L11 PtCu was studied in optB88-vdW, where its energy of formation equals -0.16 eV/atom. Y2HfN2 (C2/m) was studied in HSE06+D3(BJ), where its volume equals 16.0 Å³/atom.